According to DFT-PBEsol, the (010) facet of Au3 Cu2 In1 in Cmmm (6.5 Å thick film) has a density of states within about 0.2 eV of the Fermi level of 0.347 states/eV per atom. At the r²SCAN+rVV10 level, Hf1 In3 Sc2 in P4/mmm shows a density of states within about 0.2 eV of the Fermi level of 0.861 states/eV per atom. According to DFT-PBEsol, Ga1 Mg3 in P-6m2 has a density of states within about 0.2 eV of the Fermi level of 0.365 states/eV per atom. According to DFT-r2SCAN, the (001) facet of Hf1 O8 Ti1 W2 in Immm (10.3 Å thick film) has a density of states within about 0.2 eV of the Fermi level of 0.447 states/eV per atom. At the DFT (LDA) level, the (110) facet of half-Heusler ZrNiBi (11.0 Å thick film) shows a density of states within about 0.2 eV of the Fermi level of 0.577 states/eV per atom. At the DFT-PBEsol level, CaFeIrP2 in I-4m2 shows a density of states within about 0.2 eV of the Fermi level of 0.378 states/eV per atom, a shear modulus (Hill average) of 95.01 GPa, a Young's modulus (Hill average) of 231.5 GPa, an elastic constant C11 of 301.3 GPa, an elastic constant C12 of 115.9 GPa and an elastic constant C13 of 73.15 GPa. According to DFT-PBEsol, the (110) surface of MnCoGa in I4mm (6.3 Å film) has a density of states within about 0.2 eV of the Fermi level of 0.813 states/eV per atom, a spin polarisation near the Fermi level of 24.10 % and a largest spin moment on one atom of 3.203 μB. At the DFT-r2SCAN level, the (100) facet of Ge1 La1 O1 Rh1 in P4/nmm (4.1 Å thick film) (remark: doubtful: the k-mesh, or the interpolation on it, may be too coarse) shows a density of states within about 0.2 eV of the Fermi level of 0.092 states/eV per atom.